DFT results

| Crystal | Space group | System | Theory | Result |
|---|---|---|---|---|
| HP-SnPdLa | - | ε_[112̄0] = +4.5%, uniaxial | LDA (VWN) | DOS within ~0.2 eV of EF 0.309 states/eV per atom |
| hexagonal MoN | No. 194 | +2.4% biaxial strain in (101̄0), no Poisson relaxation | rMS-RPBEl | DOS within ~0.2 eV of EF 0.387 states/eV per atom; strain energy Es 29.64 meV atom⁻¹; mean in-plane stress σ∥ (positive = tensile) 19.20 GPa |
| orthorhombic GaPd₄ | No. 65 | - | DFT-r2SCAN | DOS within ~0.2 eV of EF 0.484 states/eV per atom |
| LiAg | R-3m | - | DFT-r2SCAN | DOS within ~0.2 eV of EF 0.311 states/eV per atom; mean carrier speed at the Fermi energy 10.84 10⁵ m/s; orientationally averaged unscreened plasma frequency 8.008 eV; ħω_p,ab 8.490 eV; Drude plasma energy ħω_p along the c axis 6.946 eV; product of resistivity and electron mean free path, averaged over directions 8.962 10⁻¹⁶ Ω m² |
| tetragonal SnZrSc | No. 107 | - | DFT-PBEsol | DOS within ~0.2 eV of EF 1.520 states/eV per atom; mean carrier speed at the Fermi energy 2.326 10⁵ m/s |
| CaPtGe | Imm2 | at 4.5 GPa | optPBE-vdW | DOS within ~0.2 eV of EF 0.358 states/eV per atom |
| trigonal Sn₂Ir₂Cd | No. 164 | (0001) plane strained biaxially by +1% | PBEsol+SOC | DOS within ~0.2 eV of EF 0.492 states/eV per atom |
| SrCuSn2Si | I4mm | - | DFT-r2SCAN | DOS within ~0.2 eV of EF 0.201 states/eV per atom |